First-principles data

Ti5Co2Pd13 in P4/mmm; r²SCAN; bulk modulus B0: 192 GPa
Ni3(PO4)2 in Cmce; r²SCAN+U; mass loss as O₂ in the first decomposition step: 4.4 %
In₂SeS in P3m1, No. 156; optB86b-vdW; V/N: 32.4 Å^3/atom
Ru2P2Se in P63/mmc; r²SCAN+rVV10; calculated density: 7.27 g/cm^3; formation energy with respect to competing phases: 285 meV/atom; cohesion energy: 5.03 eV atom⁻¹
HfZn₄N₄ in Pbam, No. 55, spin-paired calculation; r²SCAN; V/N: 11.8 Å^3/atom
Ta₂Ag₂Se₅ in P2₁/m, No. 11; r²SCAN+rVV10; calculated density: 8.33 g/cm^3; formation energy with respect to competing phases: 76 meV/atom; cohesion energy: 4.65 eV atom⁻¹; N(EF): 0.23 per eV per atom
YScZrO5 in P21/c; r²SCAN; theoretical smallest direct band-gap energy Eg,dir: 4.49 eV
LaNi3Tc4O12 in Im-3, double counting: following, bands: r2scan, kelvin: 600; r²SCAN+DMFT at 600 K, paramagnetic; energy gap from paramagnetic DMFT: 0.0 eV; long-lived local magnetic moment (DMFT): 2.27 Bohr magnetons; instantaneous local moment from dynamical mean-field theory: 2.57 Bohr magnetons